{"compound": "α-cristobalite SiO2(101) with 4.9 single silanols per nm²", "system": "reaction O-Hf(NEtMe)3* + iPrOH → O-Hf(NEtMe)2(OiPr)* + HNEtMe (co-reactant's ligand exchange; following O-H* + Hf(NEtMe)4 → O-Hf(NEtMe)3* + HNEtMe; the grafted Hf is bonded to one O and one OH of the surface), 1.63 nm² cell", "method": "r2SCAN+rVV10", "remark": "the saddle covers only part of the step", "d(Hf–O) at the TS (bond formed) [angstrom]": 2.31, "d(H–O) at the TS (bond formed) [angstrom]": 2.62, "d(H–N) at the TS (bond formed) [angstrom]": 1.27, "transition-state interatomic distance of the O–H bond broken in the reaction, smaller of two values [angstrom]": 0.98, "transition-state interatomic distance of the O–H bond broken in the reaction, larger of two values [angstrom]": 1.23, "R(Hf-N) in the transition-state geometry, bond broken [angstrom]": 2.19}
{"compound": "a free-standing (001) film of 6 cation layers cut from polar orthorhombic (Pca21) HfO2", "system": "polar axis c, with 1 × (F⁻ added on the positive face and H⁺ added on the negative face) per 26 Å² cell", "method": "r2SCAN+rVV10", "remark": "not checked against measurements", "layer-averaged bond length for cation layer 1 (layer 1 at the positive polar face) [angstrom]": 2.059, "layer-averaged bond length for cation layer 2 (layer 1 at the positive polar face) [angstrom]": 2.139, "layer-averaged bond length for cation layer 3 (layer 1 at the positive polar face) [angstrom]": 2.132, "layer-averaged bond length for cation layer 4 (layer 1 at the positive polar face) [angstrom]": 2.132, "layer-averaged bond length for cation layer 5 (layer 1 at the positive polar face) [angstrom]": 2.132, "layer-averaged bond length for cation layer 6 (layer 1 at the positive polar face) [angstrom]": 2.096}
{"compound": "non-crystalline InGaZnO4 formed by cooling at 3 kelvin per picosecond", "system": "Zn atom (with a share of the trapped electrons; neighbours O at 1.93, 2.05 and 2.20 Å; nearest metal Ga at 2.39 Å; 4.01 Å from the defect) at interstitial H (charge -1; as a hydroxyl; nearest metals Ga at 2.4 Å, Zn at 2.5 Å, Zn at 2.6 Å, In at 2.7 Å and In at 2.8 Å)", "method": "r2SCAN", "remark": "not checked against measurements; a learned potential made the glass; metals trap two of the electrons, and in HSE06 such forms are almost never as stable as charge +1; includes a lasting rearrangement of the glass; without the cell's charged background, about 0.2 eV higher per unit of positive charge; with the core hole its sign may differ", "Zn 1s binding energy shift without final-state effects, relative to the Zn average in the defect-free film [eV]": 0.74, "Zn 1s binding energy shift in the initial-state approximation, relative to the same atom without the defect [eV]": 0.75}
{"compound": "w-ZnS with a 180° domain wall on (31-40)", "system": "at +2% biaxial strain transverse to the polar axis, IDB* domain wall, kink-to-kink distance 3½ cells, step carried by the kinks already present", "method": "r2SCAN+rVV10", "remark": "not checked against measurements; small changes of the gap are unreliable", "theoretical bandgap energy (of a single domain, on the supercell's k-mesh) [eV]": 2.67, "theoretical bandgap energy (with the walls, on the supercell's k-mesh) [eV]": 2.65, "ΔE_v (relative to single domain) [eV]": 0.03, "conduction band edge relative to a single domain's [eV]": 0.02}
{"compound": "the aqueous cleavage of the Si-Ge bond of Si(GeH3)(OH)2-GeH3 (a cluster model of SiGe) by H3PO4", "system": "3 further explicit waters, etchant at 1 mol/L, associative path", "method": "ωB97M-V/SMD//B3LYP-D4", "remark": "this method missed its lab check; ωB97M-V's barriers for Ge and SiGe are far above those from measured etch rates", "ΔE‡_elec(gas) contribution to ΔG‡ (25 °C) [kJ mol⁻¹]": -57.5, "continuum solvation component of the Gibbs free energy barrier at 25 °C [kJ mol⁻¹]": 66.6, "ΔZPVE term in ΔG‡ (25 °C) [kJ mol⁻¹]": 8.6, "thermal enthalpy correction to ΔG‡ (excluding ZPE) at 25 °C [kJ mol⁻¹]": -5.1, "ΔG‡ − ΔH‡ at 25 °C (entropic term, −TΔS‡) [kJ mol⁻¹]": 67.1}
{"compound": "CH3 adsorbed on Ru(0001) precovered with 1.3 PhEt per nm²", "system": "1.59 nm² cell, PhEt: ethylbenzene", "method": "optB88-vdW//rev-vdW-DF2", "remark": "the same calculation in rev-vdW-DF2 missed its lab check on clean surfaces", "chemisorption or physisorption energy (negative if bound) [eV]": -2.17}
{"compound": "Mn–Mn pair (neutral atoms, isolated)", "system": "lowest electronic state found, head-on collision, vs. center-of-mass energy", "method": "scalar-relativistic Hartree-Fock", "remark": "not checked against measurements", "distance of closest approach at 3000 eV [angstrom]": 0.3504}
{"compound": "GaMe2(OiPr) adsorbed on hydroxylated α-Al2O3(0001), with 15.3 bridging OH per nm²", "system": "coverage 0.73 per nm², intact", "method": "HSE06-D3//r2SCAN+rVV10", "remark": "not checked against measurements; counts from the monomer, though the vapour can be largely dimers", "E_slab+ads − E_slab − E_ads,free [eV]": -1.91}
{"compound": "Si on C's site near the interface of SiO2 on the polar faces of 4H-SiC", "system": "0.4 Å into the 4H-SiC from interface 2, the C face, (000-1), of 4H-SiC against SiO2, at a site bonded to 4 Si", "method": "HSE06", "remark": "one site in one model", "net spin magnetic moment in charge state 0 [μB]": 0.00, "d_min of the Si atom (bond to Si, q = 0) [angstrom]": 2.178, "partial charge of the silicon atom from intrinsic atomic orbitals, charge state 0 [e]": -0.34}
{"compound": "CH3CH2OH(ads) → CH2CH2OH(ads) + H(ads) on Ir(111) at a F precoverage of 11.6 nm⁻²", "system": "A = 1.03 nm²", "method": "harmonic transition-state theory on rev-vdW-DF2", "remark": "this method missed its lab check on clean surfaces' barriers; any barrier to entering the layer is left out", "log10(s_r) at 300 °C, with s_r the reactive sticking coefficient without blocking by the layer": 0.0}
{"compound": "reaction [WO2(C6H4O2)(OH)(H2O)]⁻(aq) ⇌ [WO3(C6H4O2)(H2O)]²⁻(aq) + H⁺(aq)", "system": "ligand, in any protonation state: catecholate", "method": "PBE0-D3(BJ)/SMD//B3LYP-D4 with no outer waters and a literature proton hydration energy", "remark": "the same calculation in ωB97M-V/SMD missed its lab check; the method's mean absolute error on like measurements is 4.1 log units", "pKa (25 °C)": 12.4}
{"compound": "diamond cubic Si", "space_group": "Fd-3m", "system": "silicon interstitial paired with a substitutional tin dopant, charge +2, atom: Sn with 5 Si at 2.52 to 2.84 Å, part of the defect", "method": "PBEsol ΔSCF on r2SCAN geometries", "remark": "such values missed their lab check, which had only other elements; one k-point can split like atoms by about 0.3 eV", "ΔE_B(Sn 3d) relative to Sn_Si (q = 0) [eV]": 0.82}
{"compound": "the reaction Cu(acac)2* → Cu(acac)* + acac* on Al-terminated θ-CuAl2(001) precovered with 1.6 CH3CH(CH2)CH3 per nm²", "system": "1.83 nm² cell, acac: acetylacetonate", "method": "harmonic transition-state theory on rev-vdW-DF2", "remark": "this method missed its lab check on clean surfaces' barriers; the surface itself rearranges; counts from the reactant's rearranged layer; no saddle, as the path falls straight to the products; may be too fast, as any rise to the separated fragments isn't counted", "log10(s_r) at 300 °C, with s_r the reactive sticking coefficient without blocking by the layer": 0.0}
{"compound": "cleavage of hydrogen from surface-bound SiHBr, with SiBr and H both staying adsorbed, on NbSi2(10-12) terminated by silicon", "method": "r2SCAN+rVV10//rev-vdW-DF2", "remark": "not checked against measurements", "energy of reaction with all species adsorbed separately [eV]": -0.53}
{"compound": "RP-type layered perovskite Sr4Ti3O10", "system": "(001) film clamped to the lattice of SrMoO3, space group Aea2, the ideal Ruddlesden-Popper cell's axes a ≤ b", "method": "PBEsol on r2SCAN+rVV10 geometries", "remark": "this method missed its lab check; its symmetry isn't settled", "high-frequency dielectric constant along a": 5.46, "bb component of the electronic dielectric tensor": 5.46, "optical permittivity ε_∞ along c": 5.47}
{"compound": "(0001) surface of β-Si3N4 bearing 6.0 chlorine atoms and 6.0 NH groups per square nanometer", "system": "reaction Cl* + aniline → NHPh* + HCl, 1.50 nm² supercell, gas pressure 10 Pa", "method": "transition-state theory on r2SCAN+rVV10", "remark": "this method missed its lab check on sticking probabilities", "Arrhenius activation energy of the reaction from the adsorbed state at 250 °C [eV]": 1.77, "log10 A (s⁻¹), reaction from the adsorbed state, 250 °C": 10.6, "log10 of the rate constant from the adsorbed state in s⁻¹ at 250 °C": -6.5, "log10 of the back-reaction rate constant in s⁻¹ at 250 °C": -2.5, "log10 of the reaction probability at 250 °C": -20.0}